Calculated properties

Formula; System; Method; Remark; Bader atomic charge q(Hf) in the electronic ground state [e]; Bader charge on core-ionised Hf, counting the hole's positive charge [e]
aminated (001) surface of monoclinic HfO2 with 3.8 bridging NH2 and 3.8 bridging OH groups per nm²; "surface Hf atom (bonded to 6 O, and to O of the adsorbate; 1.6 Å below the adsorbate-free surface's top heavy atom) beside intact adsorbed acetic acid, adsorption density 0.95 nm⁻²"; r²SCAN on r²SCAN+rVV10 geometries; "the surface is metastable, as it has a lower form; at best metastable, as a reacted form is lower; a bond of the surface opens"; 2.66; 2.80